Simulation summary

Task: estimate the HSE06 + Boltzmann transport with a constant relaxation time result for La2CCl (space group R-3m) (r2SCAN lattice parameters and atomic positions) (remark: the same calculation in r2SCAN missed its lab check on Hall coefficients for a constant mean free path; so anisotropic that a polycrystal's value can lie far from the mean).
Answer: 295 K ordinary Hall coeff. (low field, B along a, − for electrons, + for holes) -5.06 ×10⁻¹⁰ m³/C, low-field ordinary Hall coeff. (295 K, B ∥ c, n-type negative) -4.51 ×10⁻¹⁰ m³/C and ordinary Hall coefficient R_0 in the weak-field limit at 295 K, averaged over directions (negative for electron-like carriers) -4.88 ×10⁻¹⁰ m³/C